Simulation summary

V5GeSi2 (space group I4/mcm) was studied in r2SCAN meta-GGA, where its shear elastic modulus equals 127 GPa and its modulus of elasticity equals 313 GPa. Within r²SCAN+U, normal spinel Al2MgO4 is found to have a shear elastic modulus of 107 GPa and a modulus of elasticity of 272 GPa. In the lab, Al2MgO4 (Fd-3m) shows a shear modulus of 108.3 GPa (spinel, single crystal, 298 K, natural crystal, isotropic Hashin-Shtrikman average of single-crystal constants, rectangular parallelepiped resonance) and a Young's modulus of 237.9 GPa (spinel, ceramic, sintered, about 5% porosity). Within r2SCAN meta-GGA, MoCa6O8 (space group Fm-3m) is found to have a shear elastic modulus of 72 GPa and a modulus of elasticity of 178 GPa. Within r2SCAN meta-GGA, Zn4NiPr (space group P-6m2) is found to have a shear elastic modulus of 46 GPa and a modulus of elasticity of 119 GPa. AgGe3Te4 (space group Pm) was studied in r²SCAN+rVV10, where its shear elastic modulus equals 18 GPa and its modulus of elasticity equals 48 GPa. Within r²SCAN+rVV10, Al5S8 (space group F-43m) is found to have a shear elastic modulus of 29 GPa and a modulus of elasticity of 76 GPa. ZnHg2O3 (space group Cmc2_1) was studied in r2SCAN meta-GGA, where its shear elastic modulus equals 9 GPa and its modulus of elasticity equals 26 GPa. Within r2SCAN meta-GGA, BiCu3S4 (space group Pmn21) is found to have a shear elastic modulus of 16 GPa and a modulus of elasticity of 46 GPa. Within r²SCAN+U, FeCuNa2O4 (space group P2/m) is found to have a shear elastic modulus of 61 GPa and a modulus of elasticity of 150 GPa. Within r2SCAN meta-GGA, Sc2Ra2O5 (space group Pbam) is found to have a shear elastic modulus of 54 GPa and a modulus of elasticity of 139 GPa. Within r²SCAN+rVV10, In2BeHg4Te8 (space group I-4m2) is found to have a shear elastic modulus of 16 GPa and a modulus of elasticity of 41 GPa. Sc2GaP (space group Cmcm) was studied in r²SCAN+rVV10, where its shear elastic modulus equals 51 GPa and its modulus of elasticity equals 129 GPa.